CsRbK2OI2 in I4mm, no. 107 by r2SCAN+rVV10 shifted to the HSE06 gap => static refractive index n(0) 1.72, ε_∞ 2.97, RI at 589 nm 1.77, long-wavelength refractive-index anisotropy 0.059, Δn(589 nm) 0.082, direct absorption edge (α = 1 μm⁻¹) 2.73 eV
Pt5In2S6 in P21/c, no. 14 by r2SCAN shifted to the HSE06 gap => static refractive index n(0) 4.05, ε_∞ 16.4, RI at 589 nm 3.93, long-wavelength refractive-index anisotropy 0.287, Δn(589 nm) 0.573, direct absorption edge (α = 1 μm⁻¹) 0.79 eV
Rb3K4NaBr8 in R-3m, no. 166 by r2SCAN+rVV10 shifted to the HSE06 gap => static refractive index n(0) 1.62, ε_∞ 2.61, RI at 589 nm 1.64, long-wavelength refractive-index anisotropy 0.000, Δn(589 nm) 0.000, V-number 38
Ac3Pa2N5S2 in I4/mmm, no. 139 by r2SCAN shifted to the HSE06 gap => static refractive index n(0) 2.60, ε_∞ 6.77, RI at 589 nm 2.75, long-wavelength refractive-index anisotropy 0.050, Δn(589 nm) 0.061, direct absorption edge (α = 1 μm⁻¹) 3.17 eV
MgMnP2O7 in P-1, no. 2 by r2SCAN+U shifted to the HSE06 gap => static refractive index n(0) 1.66, ε_∞ 2.74, RI at 589 nm 1.67, long-wavelength refractive-index anisotropy 0.022, Δn(589 nm) 0.023, V-number 75
Li3OsO4 in P2/c by r2SCAN shifted to the HSE06 gap => static refractive index n(0) 2.19, ε_∞ 4.78, RI at 589 nm 2.34, long-wavelength refractive-index anisotropy 0.158, Δn(589 nm) 0.230, direct absorption edge (α = 1 μm⁻¹) 2.75 eV
Rb3Tl3PbCl8 in R-3m, no. 166 by r2SCAN+rVV10 shifted to the HSE06 gap => static refractive index n(0) 1.78, ε_∞ 3.18, RI at 589 nm 1.83, long-wavelength refractive-index anisotropy 0.011, Δn(589 nm) 0.013, V-number 26
Gd4ZrO4Se4 in C2/m, no. 12 by r2SCAN shifted to the HSE06 gap => static refractive index n(0) 2.52, ε_∞ 6.37, RI at 589 nm 2.84, long-wavelength refractive-index anisotropy 0.361, Δn(589 nm) 0.716, direct absorption edge (α = 1 μm⁻¹) 1.90 eV
SnVF5 in Immm, no. 71 by r2SCAN+U shifted to the HSE06 gap => static refractive index n(0) 1.64, ε_∞ 2.70, RI at 589 nm 1.67, long-wavelength refractive-index anisotropy 0.063, Δn(589 nm) 0.069, V-number 32
C9H11N3O2 in Cc, no. 9 by r2SCAN+rVV10 shifted to the HSE06 gap => static refractive index n(0) 1.79, ε_∞ 3.20, RI at 589 nm 1.85, long-wavelength refractive-index anisotropy 0.386, Δn(589 nm) 0.450, V-number 16
BiCu7O12 in Im-3, no. 204 by r2SCAN shifted to the HSE06 gap => static refractive index n(0) 3.79, ε_∞ 14.3, RI at 589 nm 7.00, direct absorption edge (α = 1 μm⁻¹) 1.97 eV, calculated absorption onset relative to the band gap 0.17 eV, direct absorption edge (α = 10 μm⁻¹) 2.01 eV
Sr2GaAlSe5 in Cmc21 by r2SCAN+rVV10 shifted to the HSE06 gap => static refractive index n(0) 2.49, ε_∞ 6.21, RI at 589 nm 2.67, long-wavelength refractive-index anisotropy 0.110, Δn(589 nm) 0.170, direct absorption edge (α = 1 μm⁻¹) 2.56 eV
K2InAsCl6 in R3 by r2SCAN+rVV10 shifted to the HSE06 gap => static refractive index n(0) 2.23, ε_∞ 4.98, RI at 589 nm 2.64, long-wavelength refractive-index anisotropy 0.018, Δn(589 nm) 0.023, direct absorption edge (α = 1 μm⁻¹) 1.66 eV
Ca6Bi3P in P21/c, no. 14 by r2SCAN+rVV10 shifted to the HSE06 gap => static refractive index n(0) 3.10, ε_∞ 9.59, RI at 589 nm 4.00, long-wavelength refractive-index anisotropy 0.082, Δn(589 nm) 0.307, direct absorption edge (α = 1 μm⁻¹) 1.30 eV
K2FeSe2 in Ibam by r2SCAN+rVV10 shifted to the HSE06 gap => static refractive index n(0) 2.24, ε_∞ 5.01, long-wavelength refractive-index anisotropy 0.475, Δn(589 nm) 0.951, direct absorption edge (α = 1 μm⁻¹) 1.88 eV, calculated absorption onset relative to the band gap 0.04 eV
Ca3AgHf3F20 in P63/m, no. 176 by r2SCAN shifted to the HSE06 gap => static refractive index n(0) 1.59, ε_∞ 2.53, RI at 589 nm 1.72, long-wavelength refractive-index anisotropy 0.333, Δn(589 nm) 0.625, direct absorption edge (α = 1 μm⁻¹) 2.84 eV
KSO2Br in Pmmn by r2SCAN+rVV10 shifted to the HSE06 gap => static refractive index n(0) 2.00, ε_∞ 3.98, RI at 589 nm 2.31, long-wavelength refractive-index anisotropy 0.726, Δn(589 nm) 1.352, direct absorption edge (α = 1 μm⁻¹) 2.70 eV
Na5TaS4Br2 in Amm2, no. 38 by r2SCAN+rVV10 shifted to the HSE06 gap => static refractive index n(0) 1.92, ε_∞ 3.67, RI at 589 nm 1.99, long-wavelength refractive-index anisotropy 0.042, Δn(589 nm) 0.053, V-number 15
α-MgH2 in P42/mnm, no. 136 by r2SCAN shifted to the HSE06 gap => static refractive index n(0) 1.85, ε_∞ 3.41, RI at 589 nm 1.89, long-wavelength refractive-index anisotropy 0.010, Δn(589 nm) 0.010, V-number 25; vs experimental value: refractive index 1.96 (at 589 nm, greatest principal value)
IrBrF2 in C2/m, no. 12 by r2SCAN+rVV10 shifted to the HSE06 gap => static refractive index n(0) 2.04, ε_∞ 4.16, RI at 589 nm 2.12, long-wavelength refractive-index anisotropy 0.401, Δn(589 nm) 0.463, V-number 16
SrLaAsS in R3m, no. 160 by r2SCAN+rVV10 shifted to the HSE06 gap => static refractive index n(0) 2.76, ε_∞ 7.63, RI at 589 nm 3.21, long-wavelength refractive-index anisotropy 0.114, Δn(589 nm) 0.067, direct absorption edge (α = 1 μm⁻¹) 1.59 eV
LiYOSe in P4/nmm, no. 129 by r2SCAN shifted to the HSE06 gap => static refractive index n(0) 2.24, ε_∞ 5.02, RI at 589 nm 2.33, long-wavelength refractive-index anisotropy 0.099, Δn(589 nm) 0.117, V-number 20
Sc2PaMoO8 in Cmmm, no. 65 by r2SCAN shifted to the HSE06 gap => static refractive index n(0) 2.22, ε_∞ 4.91, RI at 589 nm 2.33, long-wavelength refractive-index anisotropy 0.163, Δn(589 nm) 0.142, direct absorption edge (α = 1 μm⁻¹) 2.33 eV
KCuHF6 in P1, no. 1 by r2SCAN shifted to the HSE06 gap => static refractive index n(0) 1.73, ε_∞ 2.99, RI at 589 nm 1.84, long-wavelength refractive-index anisotropy 0.179, Δn(589 nm) 0.204, V-number 7.0
MgZn4Te5 in P3m1, no. 156 by r2SCAN shifted to the HSE06 gap+SOC => static refractive index n(0) 2.62, ε_∞ 6.87, RI at 589 nm 2.89, long-wavelength refractive-index anisotropy 0.010, Δn(589 nm) 0.001, direct absorption edge (α = 1 μm⁻¹) 2.21 eV
K2PdI2Br2 in Pmm2, no. 25 by r2SCAN+rVV10 shifted to the HSE06 gap => static refractive index n(0) 1.94, ε_∞ 3.77, RI at 589 nm 2.07, long-wavelength refractive-index anisotropy 0.348, Δn(589 nm) 0.490, direct absorption edge (α = 1 μm⁻¹) 2.69 eV
Na2TlHgF8 in P-1, no. 2 by r2SCAN shifted to the HSE06 gap => static refractive index n(0) 1.72, ε_∞ 2.97, RI at 589 nm 1.86, long-wavelength refractive-index anisotropy 0.320, Δn(589 nm) 0.484, direct absorption edge (α = 1 μm⁻¹) 2.27 eV
Cs2B4O5(OH)4·H2O in P-1, no. 2 by r2SCAN shifted to the HSE06 gap => static refractive index n(0) 1.54, ε_∞ 2.36, RI at 589 nm 1.55, long-wavelength refractive-index anisotropy 0.037, Δn(589 nm) 0.038, V-number 81
BaGaSbS4 in P21/m by r2SCAN+rVV10 shifted to the HSE06 gap => static refractive index n(0) 2.40, ε_∞ 5.75, RI at 589 nm 2.55, long-wavelength refractive-index anisotropy 0.040, Δn(589 nm) 0.054, V-number 12
Rb6O(AsO4)Cl in F-43m, no. 216 by r2SCAN+rVV10 shifted to the HSE06 gap => static refractive index n(0) 1.61, ε_∞ 2.59, RI at 589 nm 1.65, V-number 17, direct absorption edge (α = 1 μm⁻¹) 2.97 eV, calculated absorption onset relative to the band gap 0.10 eV
Ra2LaAmO6 in I4/m, no. 87 by r2SCAN shifted to the HSE06 gap => static refractive index n(0) 2.09, ε_∞ 4.35, RI at 589 nm 2.15, long-wavelength refractive-index anisotropy 0.023, Δn(589 nm) 0.027, V-number 23
C21H19N3O4 in P1, no. 1 by r2SCAN+rVV10 shifted to the HSE06 gap => static refractive index n(0) 1.79, ε_∞ 3.20, RI at 589 nm 1.84, long-wavelength refractive-index anisotropy 0.356, Δn(589 nm) 0.411, V-number 19